- amorphous oxide of In and Zn in the atomic ratio 1:5, O atom (bonded to 3 Zn; to 4 Zn without the defect; 1.61 Å from the defect) at interstitial H (charge -1; as a hydroxyl; nearest metals Zn at 2.3 Å, Zn at 2.3 Å, Zn at 2.6 Å, Zn at 2.7 Å and Zn at 2.9 Å): HSE06 on r²SCAN geometries (remark: such values missed their lab check; a learned potential made the glass; it may ionize in a larger cell; metals trap two of the electrons, and in HSE06 such forms are almost never as stable as charge +1; the sign means little, as η is near 1) C_Q(¹⁷O) 3.50 MHz
- gas-phase metathesis of TaBr5 with SiH3N(CH3)2 to form Ta(N(CH3)2)Br4 and SiH3Br: r²SCAN-D4//ωB97X-D3(BJ) (remark: not checked against measurements) 298 K activation enthalpy for the singlet channel measured from the separated-reactant asymptote 28.7 kJ/mol
- reaction SiH4* + F* → SiH3* + HF* on Si-terminated tetragonal MoSi2(112): harmonic transition-state theory on optB88-vdW//rev-vdW-DF2 (remark: the same calculation in rev-vdW-DF2 missed its lab check on barriers) log10(k_f/s⁻¹) at 200 °C, per site at unit coverages -9.5, log10(k_f/s⁻¹) at 300 °C, per site at unit coverages -5.9, log10(k_f/s⁻¹) at 400 °C, per site at unit coverages -3.3, log10 of the reverse rate coefficient in s⁻¹ per surface site at 300 °C, for unit coverages of the reacting species 2.9
- Sr-doped tetragonal HfO2 (P42/nmc, 6.25% cation substitution, 3.12% of O sites vacant for charge compensation) with dopants sequentially filling adjacent cation planes perpendicular to the b axis of the polar phase, relaxed lattice, Hf30Sr2O62 simulation cell: DFT-LDA (remark: the same calculation in r2SCAN+rVV10 missed its lab check; the tetragonal cell is distorted, and is tetragonal only on average) average clamped static dielectric constant 29.2, ε_min^S (static, smallest principal value) 24.2, intermediate principal component of the static permittivity tensor (clamped) 26.0, ε_max^S (static, largest principal value) 37.5